Computed values

With r2SCAN+rVV10//rev-vdW-DF2, we obtain for acac* + NH3* → Hacac* + NH2* on Ru(10-15) (Hacac: acetylacetone (enol), acac: acetylacetonate) (remark: the same calculation in rev-vdW-DF2 missed its lab check) an Ea relative to separately adsorbed reactants of 0.98 eV.

Calculations on the Mo(321) surface reaction H* + AlF* → HF* + Al* with optB88-vdW//rev-vdW-DF2 (remark: the same calculation in rev-vdW-DF2 missed its lab check) yield an Ea relative to separately adsorbed reactants of 2.28 eV.